Simulation summary

According to r²SCAN+rVV10, the Pb (001)/TaN-terminated Ta2N (−12−11) (ε-Fe2N structure) interface has a reversible work per unit area to separate the interface into two free surfaces of 1.81 J/m^2, a work of adhesion (lesser of the work of separation and twice the metal surface energy) of 0.933 J/m^2, a wetting angle of 0 degrees and an interfacial separation of 2.35 Å.

At the r²SCAN+rVV10 level, Fm-3m PbSe(111) on Pbam Bi2Al4O9(010) shows a work per unit area to separate the interface into two free surfaces of 0.585 J/m^2, a shortest nearest-neighbor distance across the interface of 2.48 Å and an interfacial dipole shift of 0.498 eV.